{"formula": "monoclinic ZrO2", "sg": "P21/c", "case": "Mg on Zr's site next to Ta on Zr's site, charge -2, spin 1/2, about C1 symmetry, nucleus: Zr with 7 O at 2.06 to 2.28 Å, 3.45 Å from the atom with the most spin", "xc": "DFT-HSE06", "remark": "hardly checked against measurements for such a metal; the isotropic part lacks core polarization", "axial ⁹¹Zr hyperfine coupling b (A∥ = a + 2b) [MHz]": 0.54}
{"formula": "HfZrO4", "sg": "Pc, monoclinic", "case": "La_{Hf}-V_{O} associate, polar orthorhombic phase, Hf and Zr in alternate (001) planes, charge 0, spin 1/2, on the O site with 2 Hf and 1 Zr at a mean 2.11 Å, about C1 symmetry, nucleus: Zr with 6 O at 2.04 to 2.23 Å, with the most spin", "xc": "DD-PBE0 on HSE06 geometries", "remark": "the isotropic part lacks core polarization", "axial ⁹¹Zr hyperfine coupling b (A∥ = a + 2b) [MHz]": -14.9}